Relaxed structures from a DFT study of the Si adatom on Si-terminated MnP-type PdSi(001)

They can include metastable forms and reference structures, such as a clean host or a free molecule. Learned potentials proposed many of the starting structures, and made any amorphous part.

A slab (Pd72Si85), relaxed in r2SCAN with the first 72 atoms held:
157
Lattice="10.3501 -11.1664 0 10.3501 11.1664 0 0 0 24" pbc="T T F"
Si 7.763 -6.566 6.5
Si 11.213 -6.566 6.5
Si 4.313 -0.982 6.5
Si 7.763 -0.982 6.5
Si 11.213 -0.982 6.5
Si 14.663 -0.982 6.5
Si 18.113 -0.982 6.5
Si 4.313 4.601 6.5
Si 7.763 4.601 6.5
Si 11.213 4.601 6.5
Si 14.663 4.601 6.5
Si 11.213 10.184 6.5
Pd 9.488 -8.358 7.228
Pd 12.938 -8.358 7.228
Pd 2.587 -2.775 7.228
Pd 6.038 -2.775 7.228
Pd 9.488 -2.775 7.228
Pd 12.938 -2.775 7.228
Pd 16.388 -2.775 7.228
Pd 6.038 2.808 7.228
Pd 9.488 2.808 7.228
Pd 12.938 2.808 7.228
Pd 16.388 2.808 7.228
Pd 9.488 8.391 7.228
Pd 6.038 -5.567 7.951
Pd 9.488 -5.567 7.951
Pd 12.938 -5.567 7.951
Pd 2.587 0.016 7.951
Pd 6.038 0.016 7.951
Pd 9.488 0.016 7.951
Pd 12.938 0.017 7.951
Pd 16.388 0.017 7.951
Pd 19.838 0.017 7.951
Pd 6.038 5.6 7.951
Pd 9.488 5.6 7.951
Pd 12.938 5.6 7.951
Si 11.213 -9.357 8.679
Si 4.313 -3.774 8.679
Si 7.763 -3.774 8.679
Si 11.213 -3.774 8.679
Si 14.663 -3.774 8.679
Si 4.313 1.809 8.679
Si 7.763 1.809 8.679
Si 11.213 1.809 8.679
Si 14.663 1.809 8.679
Si 18.113 1.809 8.679
Si 7.763 7.393 8.679
Si 11.213 7.393 8.679
Si 9.488 -7.393 9.565
Si 12.938 -7.393 9.565
Si 2.587 -1.809 9.565
Si 6.038 -1.809 9.565
Si 9.488 -1.809 9.565
Si 12.938 -1.809 9.565
Si 16.388 -1.809 9.565
Si 6.038 3.774 9.565
Si 9.488 3.774 9.565
Si 12.938 3.774 9.565
Si 16.388 3.774 9.565
Si 9.488 9.357 9.565
Pd 7.763 -5.6 10.294
Pd 11.213 -5.6 10.294
Pd 14.663 -5.6 10.294
Pd 0.863 -0.016 10.294
Pd 4.313 -0.017 10.294
Pd 7.763 -0.016 10.294
Pd 11.213 -0.017 10.294
Pd 14.663 -0.017 10.294
Pd 18.113 -0.017 10.294
Pd 7.763 5.567 10.294
Pd 11.213 5.567 10.294
Pd 14.663 5.567 10.294
Pd 4.333 -2.822 10.942
Pd 7.747 -2.812 10.94
Pd 14.667 -2.808 10.904
Pd 11.229 -8.377 10.963
Pd 11.17 -2.829 10.999
Pd 14.629 2.749 10.974
Pd 4.278 2.773 10.968
Pd 7.801 2.784 10.983
Pd 11.267 2.778 11.034
Pd 18.108 2.773 11.028
Pd 7.764 8.33 10.977
Pd 11.225 8.382 11.018
Si 6.044 0.984 11.716
Si 12.944 6.631 11.709
Si 9.501 -10.184 11.759
Si 6.056 -4.705 11.789
Si 9.465 -4.651 11.815
Si 12.937 -4.62 11.773
Si 12.912 0.91 11.836
Si 2.573 0.966 11.779
Si 9.511 0.993 11.784
Si 16.375 0.959 11.788
Si 6.035 6.511 11.753
Si 9.51 6.565 11.784
Si 18.055 -1.101 12.601
Si 4.425 -0.988 12.552
Si 14.578 4.594 12.605
Si 11.249 -6.484 12.729
Si 11.102 -1.132 12.699
Si 7.677 -0.931 12.653
Si 14.635 -0.921 12.709
Si 4.295 4.548 12.661
Si 7.797 4.608 12.706
Si 11.266 4.595 12.711
Si 7.673 -6.733 12.828
Si 0.918 -0.949 12.795
Pd 6.065 -2.766 13.184
Pd 16.231 -2.759 13.18
Pd 13.063 -2.707 13.169
Pd 6.04 2.859 13.176
Pd 9.712 -8.354 13.306
Pd 12.841 -8.313 13.278
Pd 9.256 -2.764 13.296
Pd 2.745 -2.654 13.28
Pd 9.508 2.841 13.345
Pd 13.07 2.757 13.413
Pd 16.199 2.765 13.364
Pd 9.5 8.395 13.356
Pd 19.601 -0.011 14.026
Pd 13.146 -5.524 14.144
Pd 2.923 0.046 14.101
Pd 9.431 0.017 14.118
Pd 5.917 0.14 14.13
Pd 6.047 5.584 14.12
Pd 9.525 5.648 14.115
Pd 12.984 5.852 14.054
Pd 5.776 -5.596 14.184
Pd 9.379 -5.592 14.196
Pd 12.674 -0.083 14.224
Pd 16.529 -0.044 14.175
Si 18.102 1.872 14.623
Si 7.666 7.38 14.72
Si 7.589 -3.989 14.836
Si 7.73 1.755 14.797
Si 11.323 7.532 14.849
Si 11.131 1.664 14.922
Si 4.341 2 14.87
Si 14.536 -3.663 15.045
Si 4.518 -3.571 15.028
Si 14.608 1.242 14.99
Si 10.344 -3.629 15.406
Si 0.91 0.096 15.45
Si 14.849 3.579 15.445
Si 11.103 -8.731 15.525
Si 12.468 -2.389 15.453
Si 6.268 -1.846 15.546
Si 12.521 4.043 15.518
Si 9.051 -7.592 15.648
Si 13.1 -7.49 15.616
Si 16.447 -2.201 15.575
Si 6.269 3.501 15.554
Si 2.463 -1.914 15.718
Si 8.726 -1.927 15.706
Si 10.208 3.65 15.796
Si 9.854 9.29 15.816

A slab (Pd72Si85), relaxed in r2SCAN with the first 72 atoms held:
157
Lattice="10.3501 -11.1664 0 10.3501 11.1664 0 0 0 24" pbc="T T F"
Si 7.763 -6.566 6.5
Si 11.213 -6.566 6.5
Si 4.313 -0.982 6.5
Si 7.763 -0.982 6.5
Si 11.213 -0.982 6.5
Si 14.663 -0.982 6.5
Si 18.113 -0.982 6.5
Si 4.313 4.601 6.5
Si 7.763 4.601 6.5
Si 11.213 4.601 6.5
Si 14.663 4.601 6.5
Si 11.213 10.184 6.5
Pd 9.488 -8.358 7.228
Pd 12.938 -8.358 7.228
Pd 2.587 -2.775 7.228
Pd 6.038 -2.775 7.228
Pd 9.488 -2.775 7.228
Pd 12.938 -2.775 7.228
Pd 16.388 -2.775 7.228
Pd 6.038 2.808 7.228
Pd 9.488 2.808 7.228
Pd 12.938 2.808 7.228
Pd 16.388 2.808 7.228
Pd 9.488 8.391 7.228
Pd 6.038 -5.567 7.951
Pd 9.488 -5.567 7.951
Pd 12.938 -5.567 7.951
Pd 2.587 0.016 7.951
Pd 6.038 0.016 7.951
Pd 9.488 0.016 7.951
Pd 12.938 0.017 7.951
Pd 16.388 0.017 7.951
Pd 19.838 0.017 7.951
Pd 6.038 5.6 7.951
Pd 9.488 5.6 7.951
Pd 12.938 5.6 7.951
Si 11.213 -9.357 8.679
Si 4.313 -3.774 8.679
Si 7.763 -3.774 8.679
Si 11.213 -3.774 8.679
Si 14.663 -3.774 8.679
Si 4.313 1.809 8.679
Si 7.763 1.809 8.679
Si 11.213 1.809 8.679
Si 14.663 1.809 8.679
Si 18.113 1.809 8.679
Si 7.763 7.393 8.679
Si 11.213 7.393 8.679
Si 9.488 -7.393 9.565
Si 12.938 -7.393 9.565
Si 2.587 -1.809 9.565
Si 6.038 -1.809 9.565
Si 9.488 -1.809 9.565
Si 12.938 -1.809 9.565
Si 16.388 -1.809 9.565
Si 6.038 3.774 9.565
Si 9.488 3.774 9.565
Si 12.938 3.774 9.565
Si 16.388 3.774 9.565
Si 9.488 9.357 9.565
Pd 7.763 -5.6 10.294
Pd 11.213 -5.6 10.294
Pd 14.663 -5.6 10.294
Pd 0.863 -0.016 10.294
Pd 4.313 -0.017 10.294
Pd 7.763 -0.016 10.294
Pd 11.213 -0.017 10.294
Pd 14.663 -0.017 10.294
Pd 18.113 -0.017 10.294
Pd 7.763 5.567 10.294
Pd 11.213 5.567 10.294
Pd 14.663 5.567 10.294
Pd 11.21 -2.802 10.935
Pd 18.096 -2.798 10.918
Pd 11.222 -8.39 11.02
Pd 4.296 -2.797 11.009
Pd 7.792 -2.848 10.975
Pd 14.681 -2.827 10.974
Pd 4.329 2.776 10.952
Pd 7.745 2.774 11.018
Pd 11.212 2.771 10.991
Pd 14.68 2.78 11.022
Pd 18.105 2.771 10.977
Pd 11.196 8.328 10.957
Si 6.01 -4.58 11.739
Si 16.423 -4.604 11.748
Si 12.935 6.582 11.747
Si 9.478 -10.202 11.79
Si 9.524 -4.671 11.785
Si 12.896 -4.665 11.76
Si 9.511 0.92 11.826
Si 2.599 0.979 11.766
Si 6.027 0.98 11.754
Si 12.928 1 11.757
Si 16.391 0.988 11.797
Si 9.479 6.519 11.766
Si 7.662 -6.524 12.624
Si 7.862 -1.115 12.592
Si 14.705 -1.067 12.578
Si 11.105 10.086 12.572
Si 14.66 -6.491 12.659
Si 4.276 -0.944 12.743
Si 7.78 4.531 12.72
Si 14.563 4.529 12.73
Si 11.263 4.567 12.707
Si 11.18 -6.715 12.809
Si 11.209 -0.917 12.763
Si 18.074 -0.862 12.757
Pd 12.851 -2.786 13.199
Pd 16.512 -2.718 13.245
Pd 9.32 8.446 13.161
Pd 9.674 -2.796 13.252
Pd 6.053 -2.746 13.304
Pd 2.834 2.831 13.294
Pd 5.862 2.849 13.324
Pd 9.563 2.784 13.318
Pd 12.894 2.798 13.344
Pd 12.861 8.449 13.322
Pd 9.374 -8.398 13.362
Pd 16.547 2.87 13.352
Pd 2.3 -0.012 14.046
Pd 6.255 -0.044 14
Pd 13.106 -0.046 14.028
Pd 12.901 5.771 14.028
Pd 9.289 -5.628 14.092
Pd 5.817 -5.408 14.107
Pd 9.566 5.574 14.073
Pd 6.102 5.689 14.134
Pd 12.823 -5.529 14.193
Pd 9.311 -0.144 14.248
Pd 20.004 -0.006 14.192
Pd 16.086 0.118 14.192
Si 14.671 -3.847 14.54
Si 7.733 1.78 14.593
Si 11.272 -9.25 14.668
Si 7.797 -3.791 14.716
Si 4.274 -3.61 14.847
Si 11.019 7.434 14.751
Si 18.095 1.237 14.971
Si 14.7 2.012 14.991
Si 11.537 -3.608 15.202
Si 7.966 -7.57 15.339
Si 4.288 0.145 15.437
Si 7.221 7.663 15.405
Si 12.415 1.733 15.503
Si 9.354 8.982 15.539
Si 12.646 -7.531 15.634
Si 13.304 -1.944 15.57
Si 15.798 -1.892 15.624
Si 4.397 2.493 15.556
Si 6.455 3.761 15.601
Si 9.465 -2.352 15.664
Si 10.073 1.699 15.682
Si 8.926 3.752 15.689
Si 16 3.939 15.662
Si 2.802 -1.829 15.788
Si 5.674 -1.843 15.823

A slab (Pd72Si85), relaxed in r2SCAN with the first 72 atoms held:
157
Lattice="10.3501 -11.1664 0 10.3501 11.1664 0 0 0 24" pbc="T T F"
Si 7.763 -6.566 6.5
Si 11.213 -6.566 6.5
Si 4.313 -0.982 6.5
Si 7.763 -0.982 6.5
Si 11.213 -0.982 6.5
Si 14.663 -0.982 6.5
Si 18.113 -0.982 6.5
Si 4.313 4.601 6.5
Si 7.763 4.601 6.5
Si 11.213 4.601 6.5
Si 14.663 4.601 6.5
Si 11.213 10.184 6.5
Pd 9.488 -8.358 7.228
Pd 12.938 -8.358 7.228
Pd 2.587 -2.775 7.228
Pd 6.038 -2.775 7.228
Pd 9.488 -2.775 7.228
Pd 12.938 -2.775 7.228
Pd 16.388 -2.775 7.228
Pd 6.038 2.808 7.228
Pd 9.488 2.808 7.228
Pd 12.938 2.808 7.228
Pd 16.388 2.808 7.228
Pd 9.488 8.391 7.228
Pd 6.038 -5.567 7.951
Pd 9.488 -5.567 7.951
Pd 12.938 -5.567 7.951
Pd 2.587 0.016 7.951
Pd 6.038 0.016 7.951
Pd 9.488 0.016 7.951
Pd 12.938 0.017 7.951
Pd 16.388 0.017 7.951
Pd 19.838 0.017 7.951
Pd 6.038 5.6 7.951
Pd 9.488 5.6 7.951
Pd 12.938 5.6 7.951
Si 11.213 -9.357 8.679
Si 4.313 -3.774 8.679
Si 7.763 -3.774 8.679
Si 11.213 -3.774 8.679
Si 14.663 -3.774 8.679
Si 4.313 1.809 8.679
Si 7.763 1.809 8.679
Si 11.213 1.809 8.679
Si 14.663 1.809 8.679
Si 18.113 1.809 8.679
Si 7.763 7.393 8.679
Si 11.213 7.393 8.679
Si 9.488 -7.393 9.565
Si 12.938 -7.393 9.565
Si 2.587 -1.809 9.565
Si 6.038 -1.809 9.565
Si 9.488 -1.809 9.565
Si 12.938 -1.809 9.565
Si 16.388 -1.809 9.565
Si 6.038 3.774 9.565
Si 9.488 3.774 9.565
Si 12.938 3.774 9.565
Si 16.388 3.774 9.565
Si 9.488 9.357 9.565
Pd 7.763 -5.6 10.294
Pd 11.213 -5.6 10.294
Pd 14.663 -5.6 10.294
Pd 0.863 -0.016 10.294
Pd 4.313 -0.017 10.294
Pd 7.763 -0.016 10.294
Pd 11.213 -0.017 10.294
Pd 14.663 -0.017 10.294
Pd 18.113 -0.017 10.294
Pd 7.763 5.567 10.294
Pd 11.213 5.567 10.294
Pd 14.663 5.567 10.294
Pd 4.342 -2.796 10.947
Pd 11.228 -2.803 10.947
Pd 4.301 2.765 10.945
Pd 11.205 -8.382 11.022
Pd 7.757 -2.832 10.976
Pd 14.712 -2.843 11.019
Pd 7.765 2.776 11.023
Pd 11.241 2.751 10.985
Pd 18.097 2.763 10.975
Pd 11.14 8.335 10.986
Pd 7.759 8.351 10.977
Pd 14.652 2.783 11.054
Si 16.387 1.025 11.727
Si 12.949 6.61 11.662
Si 9.487 -10.177 11.768
Si 6.013 -4.603 11.773
Si 9.52 -4.633 11.787
Si 12.905 -4.639 11.785
Si 2.579 0.957 11.761
Si 6.033 0.958 11.758
Si 9.503 0.968 11.8
Si 12.941 0.965 11.818
Si 6.072 6.507 11.804
Si 9.453 6.509 11.844
Si 14.567 -6.555 12.616
Si 7.706 -6.531 12.565
Si 7.826 -1.112 12.613
Si 14.684 -1.092 12.599
Si 11.322 4.607 12.562
Si 4.308 -0.891 12.73
Si 11.264 -0.906 12.734
Si 18.114 -0.921 12.67
Si 14.685 4.635 12.696
Si 11.049 10.009 12.668
Si 11.109 -6.633 12.807
Si 7.852 4.473 12.842
Pd 2.657 -2.678 13.149
Pd 9.632 -2.717 13.213
Pd 9.364 -8.315 13.325
Pd 12.875 -2.755 13.264
Pd 5.935 -2.744 13.306
Pd 2.737 2.788 13.276
Pd 5.83 2.781 13.278
Pd 16.451 2.881 13.348
Pd 16.622 -2.826 13.417
Pd 9.647 2.801 13.372
Pd 12.864 2.848 13.4
Pd 9.23 8.37 13.446
Pd 16.222 0.091 14.034
Pd 12.916 5.842 14.023
Pd 6.142 -5.497 14.138
Pd 9.166 -5.499 14.131
Pd 2.264 -0.019 14.076
Pd 6.29 -0.027 14.052
Pd 19.924 0.113 14.091
Pd 5.963 5.465 14.134
Pd 12.82 -5.579 14.189
Pd 9.361 -0.002 14.176
Pd 13.204 0.035 14.195
Pd 9.881 5.601 14.209
Si 14.677 -3.887 14.61
Si 11.196 -9.259 14.683
Si 7.762 1.879 14.655
Si 11.204 7.625 14.698
Si 7.806 -3.476 14.805
Si 18.068 1.486 14.889
Si 14.726 1.815 14.889
Si 4.14 -3.646 15.01
Si 11.257 1.274 14.998
Si 7.857 6.594 15.067
Si 7.794 -7.31 15.223
Si 11.634 -3.607 15.297
Si 11.111 3.656 15.371
Si 4.286 -0.057 15.493
Si 4.272 2.312 15.465
Si 12.599 -7.595 15.634
Si 18.209 -2.318 15.597
Si 9.666 -2.17 15.601
Si 2.481 -2.004 15.596
Si 15.847 -1.732 15.563
Si 6.321 3.497 15.632
Si 13.44 4.138 15.566
Si 13.43 -2.024 15.685
Si 5.856 -2.121 15.772
Si 15.74 3.634 15.934

A slab (Pd72Si85), relaxed in r2SCAN with the first 72 atoms held:
157
Lattice="10.3501 -11.1664 0 10.3501 11.1664 0 0 0 24" pbc="T T F"
Si 7.763 -6.566 6.5
Si 11.213 -6.566 6.5
Si 4.313 -0.982 6.5
Si 7.763 -0.982 6.5
Si 11.213 -0.982 6.5
Si 14.663 -0.982 6.5
Si 18.113 -0.982 6.5
Si 4.313 4.601 6.5
Si 7.763 4.601 6.5
Si 11.213 4.601 6.5
Si 14.663 4.601 6.5
Si 11.213 10.184 6.5
Pd 9.488 -8.358 7.228
Pd 12.938 -8.358 7.228
Pd 2.587 -2.775 7.228
Pd 6.038 -2.775 7.228
Pd 9.488 -2.775 7.228
Pd 12.938 -2.775 7.228
Pd 16.388 -2.775 7.228
Pd 6.038 2.808 7.228
Pd 9.488 2.808 7.228
Pd 12.938 2.808 7.228
Pd 16.388 2.808 7.228
Pd 9.488 8.391 7.228
Pd 6.038 -5.567 7.951
Pd 9.488 -5.567 7.951
Pd 12.938 -5.567 7.951
Pd 2.587 0.016 7.951
Pd 6.038 0.016 7.951
Pd 9.488 0.016 7.951
Pd 12.938 0.017 7.951
Pd 16.388 0.017 7.951
Pd 19.838 0.017 7.951
Pd 6.038 5.6 7.951
Pd 9.488 5.6 7.951
Pd 12.938 5.6 7.951
Si 11.213 -9.357 8.679
Si 4.313 -3.774 8.679
Si 7.763 -3.774 8.679
Si 11.213 -3.774 8.679
Si 14.663 -3.774 8.679
Si 4.313 1.809 8.679
Si 7.763 1.809 8.679
Si 11.213 1.809 8.679
Si 14.663 1.809 8.679
Si 18.113 1.809 8.679
Si 7.763 7.393 8.679
Si 11.213 7.393 8.679
Si 9.488 -7.393 9.565
Si 12.938 -7.393 9.565
Si 2.587 -1.809 9.565
Si 6.038 -1.809 9.565
Si 9.488 -1.809 9.565
Si 12.938 -1.809 9.565
Si 16.388 -1.809 9.565
Si 6.038 3.774 9.565
Si 9.488 3.774 9.565
Si 12.938 3.774 9.565
Si 16.388 3.774 9.565
Si 9.488 9.357 9.565
Pd 7.763 -5.6 10.294
Pd 11.213 -5.6 10.294
Pd 14.663 -5.6 10.294
Pd 0.863 -0.016 10.294
Pd 4.313 -0.017 10.294
Pd 7.763 -0.016 10.294
Pd 11.213 -0.017 10.294
Pd 14.663 -0.017 10.294
Pd 18.113 -0.017 10.294
Pd 7.763 5.567 10.294
Pd 11.213 5.567 10.294
Pd 14.663 5.567 10.294
Pd 4.337 -2.801 10.949
Pd 7.784 2.769 10.929
Pd 14.65 2.778 10.92
Pd 7.782 -8.389 10.95
Pd 11.191 -8.397 10.979
Pd 7.746 -2.796 10.97
Pd 11.257 -2.803 10.988
Pd 14.707 -2.797 11.042
Pd 4.288 2.751 10.966
Pd 11.227 2.763 10.966
Pd 7.741 8.35 10.989
Pd 11.158 8.355 11.005
Si 9.482 -4.621 11.739
Si 16.393 1.038 11.677
Si 6.038 -4.62 11.777
Si 12.96 -4.592 11.778
Si 2.563 0.945 11.778
Si 6.045 0.938 11.776
Si 9.493 0.932 11.778
Si 12.944 0.944 11.768
Si 19.83 0.93 11.81
Si 6.033 6.486 11.819
Si 9.478 6.545 11.815
Si 12.938 6.534 11.76
Si 7.769 -6.55 12.634
Si 4.255 4.515 12.63
Si 11.166 -6.58 12.689
Si 4.337 -0.953 12.664
Si 7.779 -1.002 12.703
Si 11.243 -0.997 12.724
Si 14.638 -1.004 12.715
Si 18.015 -0.963 12.66
Si 11.267 4.502 12.666
Si 7.766 4.594 12.719
Si 14.687 4.638 12.677
Si 11.087 10.096 12.743
Pd 16.367 2.968 13.127
Pd 2.661 -2.753 13.182
Pd 9.501 -2.737 13.183
Pd 9.447 2.837 13.199
Pd 6.089 2.855 13.157
Pd 13.044 2.854 13.21
Pd 12.89 -8.369 13.292
Pd 9.452 -8.317 13.255
Pd 6.004 -2.741 13.254
Pd 16.54 -2.865 13.411
Pd 12.953 -2.787 13.397
Pd 9.352 8.361 13.401
Pd 16.245 0.276 14.002
Pd 12.949 -5.604 14.095
Pd 9.414 -5.486 14.129
Pd 2.504 -0.03 14.092
Pd 6.11 -0.014 14.146
Pd 12.912 0.075 14.095
Pd 6.178 -5.513 14.171
Pd 9.538 0.01 14.176
Pd 19.613 0.011 14.225
Pd 5.844 5.473 14.216
Pd 9.63 5.531 14.183
Pd 12.916 5.547 14.157
Si 11.113 -9.494 14.715
Si 11.281 7.43 14.722
Si 11.171 -3.862 14.817
Si 14.647 -3.958 14.912
Si 11.208 1.853 14.928
Si 4.261 -3.849 14.985
Si 7.734 -3.568 14.959
Si 7.621 1.842 14.974
Si 14.919 2.053 15.026
Si 7.736 6.859 14.995
Si 18.246 -1.958 15.386
Si 16.845 3.406 15.449
Si 15.9 -1.529 15.467
Si 18.814 2.018 15.472
Si 5.677 3.216 15.479
Si 2.58 -2.203 15.61
Si 5.816 -2.079 15.643
Si 9.655 -2.143 15.567
Si 3.646 1.903 15.561
Si 9.423 3.346 15.569
Si 12.992 3.366 15.581
Si 12.393 -7.516 15.679
Si 9.993 -7.375 15.656
Si 13.651 -2.1 15.911
Si 4.03 -0.335 16.273

A slab (Pd72Si85), relaxed in r2SCAN with the first 72 atoms held:
157
Lattice="10.3501 -11.1664 0 10.3501 11.1664 0 0 0 24" pbc="T T F"
Si 7.763 -6.566 6.5
Si 11.213 -6.566 6.5
Si 4.313 -0.982 6.5
Si 7.763 -0.982 6.5
Si 11.213 -0.982 6.5
Si 14.663 -0.982 6.5
Si 18.113 -0.982 6.5
Si 4.313 4.601 6.5
Si 7.763 4.601 6.5
Si 11.213 4.601 6.5
Si 14.663 4.601 6.5
Si 11.213 10.184 6.5
Pd 9.488 -8.358 7.228
Pd 12.938 -8.358 7.228
Pd 2.587 -2.775 7.228
Pd 6.038 -2.775 7.228
Pd 9.488 -2.775 7.228
Pd 12.938 -2.775 7.228
Pd 16.388 -2.775 7.228
Pd 6.038 2.808 7.228
Pd 9.488 2.808 7.228
Pd 12.938 2.808 7.228
Pd 16.388 2.808 7.228
Pd 9.488 8.391 7.228
Pd 6.038 -5.567 7.951
Pd 9.488 -5.567 7.951
Pd 12.938 -5.567 7.951
Pd 2.587 0.016 7.951
Pd 6.038 0.016 7.951
Pd 9.488 0.016 7.951
Pd 12.938 0.017 7.951
Pd 16.388 0.017 7.951
Pd 19.838 0.017 7.951
Pd 6.038 5.6 7.951
Pd 9.488 5.6 7.951
Pd 12.938 5.6 7.951
Si 11.213 -9.357 8.679
Si 4.313 -3.774 8.679
Si 7.763 -3.774 8.679
Si 11.213 -3.774 8.679
Si 14.663 -3.774 8.679
Si 4.313 1.809 8.679
Si 7.763 1.809 8.679
Si 11.213 1.809 8.679
Si 14.663 1.809 8.679
Si 18.113 1.809 8.679
Si 7.763 7.393 8.679
Si 11.213 7.393 8.679
Si 9.488 -7.393 9.565
Si 12.938 -7.393 9.565
Si 2.587 -1.809 9.565
Si 6.038 -1.809 9.565
Si 9.488 -1.809 9.565
Si 12.938 -1.809 9.565
Si 16.388 -1.809 9.565
Si 6.038 3.774 9.565
Si 9.488 3.774 9.565
Si 12.938 3.774 9.565
Si 16.388 3.774 9.565
Si 9.488 9.357 9.565
Pd 7.763 -5.6 10.294
Pd 11.213 -5.6 10.294
Pd 14.663 -5.6 10.294
Pd 0.863 -0.016 10.294
Pd 4.313 -0.017 10.294
Pd 7.763 -0.016 10.294
Pd 11.213 -0.017 10.294
Pd 14.663 -0.017 10.294
Pd 18.113 -0.017 10.294
Pd 7.763 5.567 10.294
Pd 11.213 5.567 10.294
Pd 14.663 5.567 10.294
Pd 4.34 -2.846 10.942
Pd 7.754 -2.799 10.947
Pd 14.643 -2.793 10.926
Pd 7.747 8.333 10.931
Pd 11.204 8.359 10.948
Pd 11.22 -8.397 10.975
Pd 11.235 -2.832 10.974
Pd 4.296 2.773 11.028
Pd 7.752 2.775 11.001
Pd 11.23 2.791 11.02
Pd 14.669 2.771 10.98
Pd 7.784 -8.381 11.053
Si 12.974 -4.59 11.745
Si 9.471 1.007 11.749
Si 9.487 6.554 11.727
Si 12.908 6.55 11.728
Si 9.499 -10.212 11.823
Si 6.066 -4.674 11.8
Si 9.445 -4.645 11.758
Si 16.384 -4.648 11.764
Si 6.059 0.936 11.832
Si 2.577 0.958 11.8
Si 12.943 0.978 11.783
Si 16.387 0.975 11.8
Si 11.202 -6.507 12.649
Si 4.405 -1.098 12.574
Si 11.25 -1.053 12.571
Si 18.032 -1.058 12.559
Si 14.527 4.635 12.622
Si 14.626 -0.882 12.747
Si 4.335 4.559 12.717
Si 7.811 4.573 12.714
Si 11.184 10.145 12.736
Si 7.681 -6.657 12.825
Si 7.762 -0.939 12.758
Si 11.14 4.533 12.757
Pd 16.288 -2.708 13.137
Pd 6.135 -2.772 13.231
Pd 9.434 -2.764 13.202
Pd 2.611 -2.727 13.17
Pd 9.44 8.455 13.187
Pd 12.782 -8.325 13.343
Pd 13.046 -2.699 13.257
Pd 6.082 2.801 13.345
Pd 9.446 2.808 13.336
Pd 13.1 2.837 13.339
Pd 9.79 -8.384 13.389
Pd 16.295 2.782 13.383
Pd 9.646 -0.019 14.024
Pd 9.462 5.774 14.011
Pd 5.715 -5.599 14.14
Pd 12.985 -5.444 14.114
Pd 2.804 -0.128 14.12
Pd 6.137 5.596 14.099
Pd 12.693 5.812 14.124
Pd 9.381 -5.499 14.178
Pd 5.893 -0.135 14.226
Pd 19.554 -0.116 14.173
Pd 16.521 -0.017 14.182
Pd 12.644 0.126 14.179
Si 11.218 -3.804 14.602
Si 4.261 1.746 14.66
Si 18.2 1.863 14.702
Si 4.41 -3.678 14.917
Si 7.448 7.468 14.941
Si 11.173 7.59 14.945
Si 14.644 1.239 14.981
Si 11.242 2.016 14.971
Si 0.835 0.653 15.161
Si 8.304 -3.568 15.304
Si 14.822 3.602 15.322
Si 13.932 -3.51 15.502
Si 15.98 -2.188 15.477
Si 8.948 1.774 15.492
Si 13.423 -7.33 15.569
Si 6.271 -2.331 15.632
Si 2.643 -2.215 15.581
Si 9.916 -1.866 15.61
Si 12.513 3.954 15.622
Si 9.266 8.851 15.595
Si 11.259 -8.302 15.726
Si 9.064 -7.425 15.662
Si 12.317 -1.815 15.667
Si 6.607 1.702 15.711
Si 5.513 3.777 15.7
